First-principles data

GePt4Si3 in Pm was studied in PBEsol, where its bulk modulus equals 186 GPa.
Within PBE, NiSi2 in Fm-3m is found to have a bulk modulus of 145 GPa.